DFT results

[PBEsol] BaPd₂P₄ in #139: volume = 19.4 Å^3/atom
[LDA] (11-20) LaIrAl₂ surface in #160, 6.5 Å thick (remark: doubtful: it includes the strain energy of another functional's geometry): surface energy per unit area = 1.45 J m⁻²
[SCAN+rVV10] HfTi₂Te₆ in #162, isolated sheet, 1-layer-thick film (remark: doubtful): average DOS within approximately ±0.2 eV of the Fermi level = 0.439 states/eV per atom
[HSE06+D3(BJ)] ScCl in #166, isolated sheet, 1-layer-thick film: average DOS within approximately ±0.2 eV of the Fermi level = 1.066 states/eV per atom
[r2SCAN] (001) Co₄Ni surface in #71, 12.2 Å thick: net magnetization = 1.60 Bohr magnetons per atom
[HSE06] SrAl₃Si in #107, neutral V_Sr defect, 45-atom simulation cell: average DOS within approximately ±0.4 eV of the Fermi level = 0.281 states/eV per atom
[r2SCAN] Sn₂Si₆C₇Ge in #8, neutral V_Si defect (site 6 of 6), 32-atom simulation cell (remark: doubtful: the cell, or its vacuum, may be too small for this result): average DOS within approximately ±0.4 eV of the Fermi level = 0.104 states/eV per atom
[r²SCAN+D4] CdHg₃Zn₂S₆ in #156, Au_Zn defect (site 2 of 2), 1 out of 6: energy of substitution = 2.63 eV
[PBEsol] Ti₂CO in #141: average DOS within approximately ±0.2 eV of the Fermi level = 0.379 states/eV per atom, isotropic shear modulus μ (Hill approximation) = 167.8 GPa, Hill Young's modulus E_H = 409.6 GPa, single-crystal elastic constant C11 = 572.0 GPa, single-crystal elastic constant C12 = 114.0 GPa, single-crystal elastic constant C13 = 104.7 GPa
[MACE-MPA-0 (machine-learned potential)] ordered Ca₃Ga₀.₅Al₀.₅ in #139: isotropic shear modulus μ (Hill approximation) = 15.55 GPa, Hill Young's modulus E_H = 37.62 GPa, single-crystal elastic constant C11 = 42.16 GPa, single-crystal elastic constant C12 = 9.82 GPa, single-crystal elastic constant C13 = 15.88 GPa, single-crystal elastic constant C33 = 28.19 GPa
[PBEsol] La2Y2Ge2O in I4/mmm, B substituting for O, 1 in 5: energy of substitution = 6.50 eV
[r²SCAN+D3(BJ)-ATM+SOC] TlPO₄ in #63, Sn_Tl defect, 1 out of 6 (remark: doubtful: it includes the strain energy of another functional's geometry): energy of substitution = -2.11 eV
[r2SCAN] (110) Ni₂Zr₂Ge₃ surface in #63, 7.6 Å thick: surface energy per unit area = 1.87 J m⁻²
[PBEsol] (10-10) BaPd₂Au surface in #166, 8.0 Å thick: vacuum work function = 3.76 eV
[PBEsol] TaMo3Ge4Si4 in Pm, Ga substituting for Si (next to 3 Ge, 3 Mo, 2 Si and 2 Ta), 1 in 8: average DOS within approximately ±0.4 eV of the Fermi level = 0.309 states/eV per atom
[PBEsol] ordered Mg₀.₁₂₅Zn₀.₈₇₅S₀.₆₂₅Se₀.₃₇₅ in #8, neutral V_Zn defect (site 5 of 7), 32-atom supercell, elemental reference states: energy of formation = 3.74 eV
[PBEsol+DMFT] Ni₄ZnO₅, (001)-cut slab, film thickness ~7 Å, {110}-oriented with respect to the parent cubic axes, Mn in place of the outermost Ni: maximum PM-phase persistent d-shell moment = 4.805 Bohr magnetons, maximum instantaneous local moment of a d shell = 4.825 Bohr magnetons
[HSEsol] FePdNi4 in C2/m, (110) surface, 12.8 Å film: calculated E_gap = 0.00 eV
[HSE06] (001) Cu₃ZnAl₂ surface in #74, 12.5 Å thick (remark: doubtful: it includes the strain energy of another functional's geometry): surface energy per unit area = 1.00 J m⁻²
[vdW-DF3-opt2] ordered W₀.₅Mo₀.₅SSe in #26, isolated sheet, 2-layer-thick film: valence band maximum below the vacuum level = 5.46 eV
[HISS] (010) TiCoNi₄Al₄ surface in #8, 8.1 Å thick: calculated E_gap = 0.00 eV
[r²SCAN+rVV10] ordered In₀.₈Ga₀.₂P₀.₂As₀.₈ in #8: direction-averaged hole mass m_h (harmonic mean) = 0.075 m_0
[PBEsol] Ta₇Mo in #10, Nb_Ta defect (site 2 of 4), 1 out of 28: average DOS within approximately ±0.4 eV of the Fermi level = 1.210 states/eV per atom
[HSE06] (001) Mn₂VS₄ surface in #12, 10.4 Å thick: calculated E_gap = 0.00 eV